Task: estimate the DFT-PBEsol result for SrCaNi4F12 (space group C2/m).
Answer: calculated band gap 1.46 eV

Q: What does DFT (LDA) give for the (100) surface of In4GaNAs4 (space group I-4) (d_slab = 13.6 Å)?
A: The calculated band gap is 0.60 eV.

Task: estimate the M08-SO result for Ba2CaB2Se5S (space group P1).
Answer: calculated band gap 4.42 eV

Task: estimate the HISS result for Na5Cl4Br (space group C2/m).
Answer: calculated band gap 6.39 eV

Task: estimate the DFT-HSE06 result for the (010) surface of In2TiF6 (space group C2/m) (d_slab = 11.3 Å).
Answer: calculated band gap 2.24 eV

Task: estimate the AM05 result for Zr8Ni (space group I4/mmm).
Answer: calculated band gap 0.00 eV

Q: What does PBEsol+DMFT give for the (110) surface of Cs2TlRuF6 (space group Fm-3m) (d_slab = 9.8 Å)?
A: The calculated band gap is 0.00 eV.

Q: What does DFT-PBEsol give for Ta2NbP (space group Cmcm)?
A: The calculated band gap is 0.00 eV.

Q: What does optB88-vdW give for Co4BC (space group Fdd2)?
A: The calculated band gap is 0.00 eV.

Q: What does HSE12s give for the (010) surface of Au6Ag5Ge (space group C2/m) (4.3 Å film)?
A: The calculated band gap is 0.00 eV.

Q: What does DFT-r2SCAN give for RaAlSiH (space group P3m1)?
A: The calculated band gap is 1.02 eV.

Q: What does DFT (LDA) give for the (001) surface of Sr5Ga2 (space group C2/c) (d_slab = 4.0 Å)?
A: The calculated band gap is 0.00 eV.

Q: What does DFT-HSE06 give for a slab model of the (001) surface of MgZrN2 (~11 Å thick ({11-20} of the parent hexagonal lattice), outermost Mg replaced by Ca)?
A: The calculated band gap is 2.13 eV.

Q: What does DFT-r2SCAN give for the (001) surface of TiW2 (space group I4/mmm) (9.5 Å film)?
A: The calculated band gap is 0.00 eV.

Q: What does DFT-PBEsol give for the (101) surface of YbPb (space group P4/mmm) (d_slab = 11.0 Å)?
A: The calculated band gap is 0.00 eV.

Q: What does DFT-PBEsol give for the (001) surface of Nb2O2F3 (space group C2/c) (d_slab = 10.7 Å)?
A: The calculated band gap is 0.32 eV.

Q: What does rev-vdW-DF2 give for Zr3TeSe5 (space group Cm)?
A: The calculated band gap is 0.00 eV.

Task: estimate the HSE12s result for the (010) surface of SrPdNiGa5 (space group Imm2) (d_slab = 7.1 Å).
Answer: calculated band gap 0.00 eV

Q: What does DFT (LDA) give for the (001) surface of YZr2Ga (space group Cmcm) (d_slab = 8.3 Å)?
A: The calculated band gap is 0.00 eV.

Q: What does DFT-HSE06 give for CuC4N6 (space group P42/mnm)?
A: The calculated band gap is 3.56 eV.

Q: What does DFT-HSE06 give for BaSrCdPBi (space group Cmc21)?
A: The calculated band gap is 0.57 eV.

Task: estimate the DFT-HSE06 result for the (001) surface of AuSn3Sb (space group P21/c) (d_slab = 5.9 Å).
Answer: calculated band gap 0.00 eV

Q: What does DFT (LDA) give for Sc8C2N3 (space group C2/m)?
A: The calculated band gap is 0.00 eV.

Q: What does r²SCAN+SOC give for the (10-10) surface of MgYPd4Sn2 (space group R-3m) (5.3 Å film)?
A: The calculated band gap is 0.00 eV.

Q: What does DFT-r2SCAN give for a slab model of the (10-10) surface of MgIr2Sn2 (thickness t ≈ 12 Å (ordered-cell indices), Pt substitution at the outermost Ir sites)?
A: The calculated band gap is 0.00 eV.

Task: estimate the DFT-HSE06 result for the (0001) surface of VPt3 (space group P63/mmc) (d_slab = 8.9 Å).
Answer: calculated band gap 0.00 eV

Task: estimate the DFT-HSE06 result for the (001) surface of K2TlCl3 (space group Immm) (d_slab = 20.0 Å).
Answer: calculated band gap 4.61 eV

Q: What does DFT-HSE06 give for the (11-20) surface of Mg4SeTe3 (space group R3m) (6.7 Å film)?
A: The calculated band gap is 3.16 eV.

Q: What does DFT-HSE06 give for a slab model of the (10-10) surface of LuAgSn (roughly 8 Å in thickness, outermost Ag sites occupied by Au)?
A: The calculated band gap is 0.00 eV.

When bulk MoRh (phase not stated) is measured, the band gap is 0 eV (a metal, no gap).
Q: What does DFT-PBEsol give for the (001) surface of B19 MoRh (d_slab = 19.1 Å)?
A: The calculated band gap is 0.00 eV.

Task: estimate the DFT-HSE06 result for Zr2Ti2VN5 (space group I4mm).
Answer: calculated band gap 0.00 eV

Q: What does HSE06+D3(BJ) give for InGaSSe2 (space group R3m)?
A: The calculated band gap is 1.44 eV.